DFT results

Within GAM, La2 O3 Y1 (space group No. 164) is found to have a volume of 16.7 Å³/atom. Within hybrid DFT (HSE06), Ba1 Ca2 N8 Sr1 (space group No. 3) is found to have a volume of 15.0 Å³/atom. Within DFT (r2SCAN), As1 Bi2 Ga3 (space group No. 36) is found to have a density of 6.784 g/cm³, a mean distance to the nearest neighbour of 2.560 Å, a lattice constant a of 4.309 Å, a lattice constant b of 22.43 Å, a lattice constant c of 7.113 Å and a mean distance from the Bi site to its 4 nearest neighbours of 2.730 Å. Within DFT (r2SCAN), La2ZnSi (space group Pmc21) is found to have a density of states within about 0.2 eV of the Fermi level of 0.955 states/eV per atom. CaAgYZn (space group P4mm) was studied in PET-OMat-S (machine-learned potential), where its bulk modulus equals 45 GPa. Within LDA (VWN), Hf4 N1 O1 (space group No. 65) is found to have a density of states within about 0.2 eV of the Fermi level of 0.406 states/eV per atom. Pt3 Ta2 (space group No. 139) was studied in PET-OMat-S (machine-learned potential), where its bulk modulus equals 224 GPa. Within r2SCAN+D3(BJ)-ATM, Br4 Cs3 Fr1 (space group No. 65) ((010) biaxial strain, ε = -1.5%) (remark: without LO-TO splitting) is found to have a top optical phonon of 90 cm-1. Within DFT (r2SCAN), Br4 Li1 Na1 Sr1 (space group No. 8) (pressure: 2 GPa) is found to have a volume of 28.1 Å³/atom. Au1 Cu1 Ga4 (space group No. 123) was studied in DFT (r2SCAN), where its density of states within about 0.2 eV of the Fermi level equals 0.279 states/eV per atom, its Drude plasma energy (mean over directions) equals 7.315 eV, its Drude plasma energy (in the basal plane) equals 7.614 eV, its Drude plasma energy (along c) equals 6.676 eV, its resistivity times mean free path, ρλ (mean over directions) equals 10.85 10⁻¹⁶ Ω m² and its resistivity times mean free path, ρλ (in the basal plane) equals 10.23 10⁻¹⁶ Ω m². Within HISS, CaGe2O5 (space group P-1) is found to have a calculated smallest direct gap of 5.990 eV. As3 Ga4 N1 (space group No. 38) was studied in DFT-PBEsol, where its density of states within about 0.2 eV of the Fermi level equals 0.144 states/eV per atom. Within DFT (LDA), MgZnSn2O6 (space group Imm2) (remark: doubtful: it includes the strain energy of another functional's geometry) is found to have an energy of mixing from ZnSnO3 and MgSnO3 in the Amm2 structure of 1.273 meV/atom. Within hybrid DFT (HSE06), Mo7 V1 (space group No. 123) is found to have a lowest optical phonon at the zone centre (negative if imaginary) of 156.7 cm⁻¹. chalcopyrite cadmium germanium arsenide (sheared by +3.6% between the [001] and [110] axes) was studied in PET-OMAD-S (machine-learned potential), where its energy relative to the unstrained cell equals 3.479 meV/atom and its shear stress equals 1.237 GPa. Within DFT-PBEsol, TlGaAlP3 (space group P3m1) is found to have an elastic Debye temperature of 334.7 K.